SrMnO4 (strontium manganate(VI)) in P2_1/c, no. 14, element: O | r2SCAN+U | O vacancy formation energy E_vac at the surface: 0.63 eV
Sr2FeScO5 (strontium iron scandium oxide) in Pmc2_1, no. 26, element: O | r2SCAN+U | O vacancy formation energy E_vac at the surface: 3.70 eV
Rb2V(PO4)2 in P-1, no. 2, element: O | r2SCAN+U | O vacancy formation energy E_vac at the surface: 4.68 eV
Ca4NiHf3O12 in P-1, element: O | r2SCAN+U | O vacancy formation energy E_vac at the surface: -0.36 eV
GeV2MoO10 in P-1, no. 2, element: O, face: (0 0 1) | r2SCAN+U | O vacancy formation energy E_vac at the surface: 2.78 eV
CuMoO4-III in P-1, element: O | r2SCAN+U | O vacancy formation energy E_vac at the surface: 2.77 eV
Tl2WO6 (thallium tungsten oxide) in Aea2, no. 41 | r2SCAN | O vacancy formation energy E_vac at the surface: -0.51 eV
LiBiO3 (lithium bismuthate) in Pnna, no. 52 | r2SCAN | O vacancy formation energy E_vac at the surface: -0.41 eV
V2O5 (vanadium(V) oxide) in P4/nmm, no. 129 | r2SCAN+U | O vacancy formation energy E_vac at the surface: 2.00 eV
Co2TeO6 in P42/mnm, element: O | r2SCAN+U | O vacancy formation energy E_vac at the surface: -0.01 eV
Ba2MgPoO6 in Fm-3m, no. 225, element: O | r2SCAN | O vacancy formation energy E_vac at the surface: 0.06 eV
CoSc9Ga2Ta3Nb9O48 in P1, no. 1 | r2SCAN | O vacancy formation energy E_vac at the surface: 3.92 eV
InWO4 in Cmmm, element: O | r2SCAN+U | O vacancy formation energy E_vac at the surface: 4.28 eV
MnTiO4 (manganese titanium oxide) in P2/c, no. 13, element: O | r2SCAN+U | O vacancy formation energy E_vac at the surface: 1.12 eV
MnVO4 in C2/c, element: O | r2SCAN+U | O vacancy formation energy E_vac at the surface: 2.61 eV
MgFe2O4 (magnesium ferrite) in C222_1, no. 20, element: O | r2SCAN | O vacancy formation energy E_vac at the surface: 3.40 eV
FeTi4Sn3O16 (iron titanium tin oxide) in C2/m, no. 12 | r2SCAN+U | O vacancy formation energy E_vac at the surface: -1.13 eV
FeVO4 (ferric vanadate) in P-1, no. 2, element: O, face: (1 0 0) | r2SCAN+U | O vacancy formation energy E_vac at the surface: 1.91 eV